Computed values

- HgZn7S6Te2 [P3m1], +2% biaxial strain in the (0001) plane: TPSSh calculated smallest valence-to-conduction band gap at the same k-point 0.912 eV
- ordered Mg0.5Cd0.25Zn0.25S [R3m]: sX-LDA calculated smallest valence-to-conduction band gap at the same k-point 2.078 eV
- ordered Mg0.75Zn0.25O [P-43m]: PBEsol frequency of the lowest Γ-point optical mode (negative values denote imaginary frequencies) 178.7 cm⁻¹, orientation-averaged phonon thermal conductivity at 300 K 37.07 W m-1 K-1, Tr(κL)/3 at 300 K with zero isotopic mass variance 40.10 W m-1 K-1
- Ba2Ta2O7 [Imma]: HSE06 average volume per atom 14.8 A^3/atom
- Y6InBiO2 [Fm-3m]: HSE06 density of electronic states g(E) within roughly 0.4 eV on either side of the Fermi level 0.735 states/eV per atom
- ordered InP0.5Sb0.5 [R3m]: PBEsol single-crystal elastic constant C44 21.18 GPa, ν (Hill average) 0.300, Vickers hardness HV from an empirical formula 3.582 GPa, polycrystalline longitudinal sound velocity 3.951 km s⁻¹, polycrystalline shear wave velocity 2.111 km s⁻¹, ΘD (elastic) 226.4 K
- Mg2Sn2Se3Te [Cm]: PET-OMAD-S (machine-learned potential) (remark: without LO-TO splitting) highest optical phonon frequency at Γ 240 cm⁻¹
- Mg3NSb [Pm-3m], at 6 GPa: PBEsol0 average volume per atom 15.1 A^3/atom
- GaAl3N3P [Cm], -1.5% (010) biaxial strain: HISS calculated VBM–CBM gap 1.66 eV
- Zr2N2Se [P63/mmc], at 4 GPa: HSE06 frequency of the lowest Γ-point optical mode (negative values denote imaginary frequencies) 77.84 cm⁻¹
- ordered Mg0.5Cd0.5GeAs2 [I-4], +2% [100] uniaxial strain: PBE0 (remark: without LO-TO splitting) highest optical phonon frequency at Γ 293 cm⁻¹
- zinc-blende manganese monoxide: PET-OMat-S (machine-learned potential) highest Gamma-point phonon wavenumber of the calculated cell 456.9 cm⁻¹
- BaPdZn2Al [Imm2], pressurized to 2 GPa: r²SCAN (remark: without LO-TO splitting) highest optical phonon frequency at Γ 283 cm⁻¹
- Sc6O [P-31m]: TPSS density of electronic states g(E) within roughly 0.2 eV on either side of the Fermi level 1.483 states/eV per atom
- GePb3 [I-42d]: HSE06 density of electronic states g(E) within roughly 0.2 eV on either side of the Fermi level 0.173 states/eV per atom
- GeSnS4 [I-4]: r²SCAN directionally averaged hole effective mass (harmonic mean) 0.670 m_0